First-principles data

NaLi2BiBr6 (sodium lithium bismuth bromide) in R3 | DFT-PBEsol | hole conductivity effective mass (directional harmonic mean): 1.553 m0 | polycrystalline shear modulus in the Voigt-Reuss-Hill approximation: 8.79 GPa | polycrystalline Young's modulus (Hill): 23.10 GPa | C11: 33.48 GPa | C12: 16.51 GPa
Al2Na2S3Se in C2 | MGGAC | hole conductivity effective mass (directional harmonic mean): 1.860 m0
TaAu3S3Te in R3m | DFT-r2SCAN | hole conductivity effective mass (directional harmonic mean): 0.494 m0
AlGa2BAs4 in R3m | DFT-r2SCAN | hole conductivity effective mass (directional harmonic mean): 0.143 m0
La2Al2Se3S in Pm | DFT-PBEsol (remark: doubtful) | hole conductivity effective mass (directional harmonic mean): 0.724 m0
GeSSe in I212121 | WC | hole conductivity effective mass (directional harmonic mean): 1.207 m0
Li3BaSr2P3 (lithium barium strontium phosphide) in R32 | PBEsol+D3(BJ) (remark: doubtful) | hole conductivity effective mass (directional harmonic mean): 0.200 m0
LaAuSe2 (lanthanum gold selenide) in Pnnm | BEEF-vdW | hole conductivity effective mass (directional harmonic mean): 0.753 m0
Ba4N2HCl in R-3m | DFT-r2SCAN | hole conductivity effective mass (directional harmonic mean): 1.586 m0
MgAgScTe3 (magnesium silver scandium telluride) in Cm | vdW-DF (remark: doubtful) | hole conductivity effective mass (directional harmonic mean): 1.160 m0
RbNa2CuS2 (rubidium sodium copper sulfide) in I4/mmm | v2-sregTM (remark: doubtful) | hole conductivity effective mass (directional harmonic mean): 1.657 m0
YHTeSe in Pm | rVV10 | hole conductivity effective mass (directional harmonic mean): 0.366 m0 | polycrystalline shear modulus in the Voigt-Reuss-Hill approximation: 13.24 GPa | polycrystalline Young's modulus (Hill): 33.66 GPa | largest normal-mode wavenumber at the simulation cell's Brillouin-zone center: 2239 cm-1 | excess enthalpy over a mechanical mixture of P21/m YHSe2 and P21/m YHTe2: 22.74 meV atom⁻¹ | Poisson's ratio (Hill): 0.271